{"compound": "thallium gallium sulfide TlGaS", "space_group": "P31m", "method": "r²SCAN+rVV10", "enthalpy of formation [eV atom⁻¹]": -0.36}